Calculated properties

According to HSE06 on r2SCAN geometries, a Zn atom (bonded to 4 O; 3.82 Å from the defect) at an O vacancy holding one H (charge -1; as H on metal; the missing O was bonded to 1 Ga and 3 Zn; nearest metals Zn at 1.4 Å, Zn at 1.4 Å, Zn at 1.6 Å, Zn at 3.4 Å and Zn at 3.4 Å) in amorphous indium gallium zinc oxide with an atomic ratio of In:Ga:Zn = 1:3:6 (remark: such values missed their lab check; a learned potential made the glass; metals trap two of the electrons, and in HSE06 such forms are almost never as stable as charge +1) has a ⁶⁷Zn quadrupolar coupling constant C_Q of -16.5 MHz.
According to r2SCAN, a Zn atom (bonded to 5 O at 1.95 to 2.18 Å) in amorphous InGaZnO4 (defect-free, quenched sample 4) (remark: such values missed their lab check; a learned potential made the glass) has a ⁶⁷Zn quadrupolar coupling constant C_Q of -16.2 MHz and a η_Q of 0.64.
According to HSE06 on r2SCAN geometries, a Zn atom (bonded to 5 O; 3.35 Å from the defect) at an O vacancy (charge +2; the missing O was bonded to 2 In and 2 Zn; nearest metals In at 2.0 Å, Zn at 2.3 Å, Zn at 2.3 Å, In at 3.0 Å and Zn at 3.4 Å) in amorphous In-Ga-Zn oxide (In:Ga:Zn = 3:1:1) (remark: such values missed their lab check; a learned potential made the glass; includes a lasting rearrangement of the glass) has a ⁶⁷Zn quadrupolar coupling constant C_Q of -15.1 MHz.
According to r2SCAN with semicore states, a Zn atom (bonded to 4 O at 1.98 to 2.02 Å) in amorphous In-Ga-Zn oxide (In:Ga:Zn = 4:2:3) (defect-free, quenched sample 4) (remark: such values missed their lab check; a learned potential made the glass) has a ⁶⁷Zn quadrupolar coupling constant C_Q of 16.6 MHz.
At the r2SCAN level, a Zn atom (bonded to 3 O; to 4 O without the defect; 2.46 Å from the defect) at an O vacancy (charge +2; the missing O was bonded to 1 In and 3 Zn; nearest metals In at 2.0 Å, Zn at 2.4 Å, Zn at 2.4 Å, Zn at 2.5 Å and Zn at 3.1 Å) in amorphous indium gallium zinc oxide with an atomic ratio of In:Ga:Zn = 1:1:4 (remark: such values missed their lab check; a learned potential made the glass) shows a ⁶⁷Zn quadrupolar coupling constant C_Q of 52.0 MHz and a η_Q of 0.45.
According to r2SCAN with semicore states, a Zn atom (bonded to 4 O at 1.93 to 2.06 Å) in amorphous In-Zn-O with In:Zn = 1:1 (defect-free, quenched sample 2) (remark: such values missed their lab check; a learned potential made the glass) has a ⁶⁷Zn quadrupolar coupling constant C_Q of 17.0 MHz.
At the LAK on r2SCAN geometries level, a Zn atom (bonded to 5 O; 2.00 Å from the defect) at an O vacancy holding one H (charge -1; as H on metal; the missing O was bonded to 2 In and 2 Zn; nearest metals In at 1.7 Å, Zn at 1.9 Å, Zn at 2.0 Å, Zn at 2.6 Å and Zn at 3.3 Å) in amorphous indium gallium zinc oxide with an atomic ratio of In:Ga:Zn = 1:1:2 (remark: such values missed their lab check; a learned potential made the glass; it may ionize in a larger cell; metals trap two of the electrons, and in HSE06 such forms are almost never as stable as charge +1; includes a lasting rearrangement of the glass) shows a ⁶⁷Zn quadrupolar coupling constant C_Q of -15.2 MHz.
At the r2SCAN level, a Zn atom (bonded to 4 O; 2.69 Å from the defect) at an O vacancy (charge 0; the missing O was bonded to 2 In and 2 Zn; nearest metals In at 1.3 Å, In at 1.8 Å, Zn at 2.3 Å, Zn at 2.7 Å and Ga at 3.5 Å) in amorphous In-Ga-Zn oxide (In:Ga:Zn = 2:1:1) (remark: such values missed their lab check; a learned potential made the glass; includes a lasting rearrangement of the glass) shows a ⁶⁷Zn quadrupolar coupling constant C_Q of 33.4 MHz and a η_Q of 0.24.